First-principles data

Q: What does hybrid DFT (HSE06) give for the (110) surface of Zr3S (I-4) (15.2 Å film)?
A: The density of states within about 0.2 eV of the Fermi energy is 0.619 states/eV per atom.

Q: What does rVV10 give for CrGa2S4 (P-3m1, No. 164)?
A: The density of states within about 0.2 eV of the Fermi energy is 0.564 states/eV per atom, the degree of spin polarisation around EF is 50.04 %, the highest spin magnetic moment among all atomic sites is 3.194 Bohr magnetons, the spin-orbit-induced magnetic anisotropy energy (positive for an easy axis) is 0.014 meV/atom, the magnetocrystalline anisotropy energy per unit volume (positive values favor an easy axis) is 0.107 MJ/m³ and the μ_orb of the most magnetic element is -0.020 Bohr magnetons.

Q: What does DFT (LDA) give for a (110)-cut slab of TiRu (about 9 Å thick, with Al for the outermost Ti)?
A: The density of states within about 0.2 eV of the Fermi energy is 0.615 states/eV per atom.

Task: estimate the optB86b-vdW result for TaIr (P4/mmm).
Answer: density of states within about 0.2 eV of the Fermi energy 0.734 states/eV per atom and average electron speed at the Fermi level 6.385 10⁵ m/s

Q: What does DFT (PBEsol) give for UPt2Sn (P6_3/mmc, No. 194)?
A: The density of states within about 0.2 eV of the Fermi energy is 1.584 states/eV per atom, the degree of spin polarisation around EF is 43.67 % and the highest spin magnetic moment among all atomic sites is 1.167 Bohr magnetons.

Q: What does DFT (r2SCAN) give for a (110)-oriented Fe4Rh5Zn surface (P4/mmm, No. 123) (6.3 Å film)?
A: The density of states within about 0.2 eV of the Fermi energy is 0.549 states/eV per atom, the degree of spin polarisation around EF is -52.67 % and the highest spin magnetic moment among all atomic sites is 3.493 Bohr magnetons.

Task: estimate the vdW-DF result for ScAuAgGa (F-43m, No. 216).
Answer: density of states within about 0.2 eV of the Fermi energy 0.387 states/eV per atom and average electron speed at the Fermi level 6.422 10⁵ m/s

Q: What does hybrid DFT (HSE06) give for a (100)-oriented SrPt2GaAl surface (I-4m2, No. 119) (10.5 Å film)?
A: The density of states within about 0.2 eV of the Fermi energy is 0.395 states/eV per atom.